Br₃F in Cmc2₁, no. 36
functional: PET-MAD-S 1.6+D3(BJ) (machine-learned potential)
formation energy per atom: -0.50 eV per atom

alpha-GaAgO2 in R-3m
functional: RPA@r²SCAN
formation energy per atom: -1.43 eV per atom

CsCrTe₂ (cesium chromium telluride) in R3m, no. 160, -0.5% biaxial strain in the (0001) plane
functional: PBEsol+DMFT
maximum long-time d-shell magnetic moment in the paramagnetic phase: 3.381 μB
largest instantaneous d-shell magnetic moment: 3.578 μB

InLaSeTe in R3m, no. 160
functional: PET-OMat-S (machine-learned potential)
remark: without LO-TO splitting
ω_max(Γ): 138 cm⁻¹

As₄Te₅ in P2₁/m, no. 11
functional: rev-vdW-DF2
formation energy per atom: 0.10 eV per atom

RbAg2PS4 in I-42m, on the lattice of KAg2PS4
functional: PBEsol
remark: without LO-TO splitting
ω_max(Γ): 523 cm⁻¹

Mn-Pd-In compound MnPd₆In in I4mm, no. 107
functional: EV93
calculated bandgap: 0.00 eV

UIr₂Ge₂ (uranium iridium germanide) in I4/mmm, no. 139, +3% biaxial strain in the (001) plane, other dimensions held
functional: PBEsol
remark: not the ground state
mean nearest-neighbor separation: 2.627 Å
shortest Ge nearest-neighbour distance: 2.477 Å
longest center-to-vertex distance in the Ge coordination polyhedron: 2.487 Å

GeO₆PbTe in P6̄c2, no. 188
functional: LDA
calculated bandgap: 2.22 eV

Sr₂Cu₃O₅ (strontium copper oxide) in Cmmm, no. 65, +1.6% uniaxial strain along [100]
functional: HSE06
density of states N(E) averaged over approximately EF ± 0.2 eV: 0.256 states/eV per atom
strain-induced change in total energy: 1.675 meV atom⁻¹
uniaxial stress (+ tensile, − compressive): 2.568 GPa

MgSnZn₄O₆ (magnesium tin zinc oxide) in P3, no. 143
functional: SevenNet-l3i5 (machine-learned potential)
atomic volume: 13.5 Å³/atom

Co-Au-Sn compound CoAu₃Sn₄ in P3̄m1, no. 164
functional: PBEsol
density of states N(E) averaged over approximately EF ± 0.2 eV: 0.439 states/eV per atom

Sr5Se4Te in I4/m
functional: r2SCAN
θD from elastic constants: 257.1 K

AsClTe in P3m1, no. 156
functional: rev-vdW-DF2
G_VRH: 19.27 GPa
VRH Young's modulus: 48.09 GPa
elastic tensor component C11: 78.75 GPa
elastic tensor component C12: 19.26 GPa
elastic tensor component C13: 17.85 GPa

As₃B₂Ga₂N in Amm2, no. 38
functional: rSCAN
calculated bandgap: 0.00 eV

Sr₃NbFe₂O₉ (strontium niobium iron oxide) in P3̄m1, no. 164
functional: optB86b-vdW
density of states N(E) averaged over approximately EF ± 0.4 eV: 0.270 states/eV per atom
spin polarisation in the vicinity of the Fermi level: -36.02 %
maximum site-projected spin moment: 2.673 μB

RbCr5S8 in C2/m
functional: HSE12s
maximum site-projected spin moment: 3.141 μB

CdMg₂MnSeTe₃ in Pm, no. 6
functional: MACE-MPA-0 (machine-learned potential)
remark: not the ground state
formation energy per atom: -0.67 eV per atom

Mn₂CoInN (manganese cobalt indium nitride) in P4/mmm, no. 123, -1% biaxial strain in the (001) plane
functional: PBEsol
εzz (z normal to the (001) plane): 0.865 %

Sb₃Se₈V in R3̄m, no. 166
functional: vdW-DF
net magnetization: 0.13 μ_B/atom

Nb3Ru4In in R-3m, +1.5% biaxial strain in the (0001) plane, other dimensions held
functional: HSE12s
density of states N(E) averaged over approximately EF ± 0.2 eV: 0.695 states/eV per atom
strain-induced change in total energy: 12.25 meV atom⁻¹
avg. in-plane stress (+ = tension): 8.006 GPa

CaCu₂Se₃SiTe in Amm2, no. 38, Cm order with 41% unlike pairs
functional: HSE06
remark: doubtful: it includes the strain energy of another functional's geometry
total energy with respect to the Cm configuration with 54% unlike-atom pairs: -0.673 meV atom⁻¹

K₃VTe₄ (potassium vanadium telluride) in I4̄3m, no. 217
functional: HSE06
calculated bandgap: 1.37 eV

Ba₂Au₃P₃ (barium gold phosphide) in Immm, no. 71
functional: r2SCAN
density: 8.649 g/cm^3
mean nearest-neighbor separation: 2.685 Å
cell parameter a: 4.468 Å
b-axis lattice constant: 4.503 Å
cell parameter along the c axis: 36.59 Å
Au-site bond distance averaged over the first neighbor shell: 2.671 Å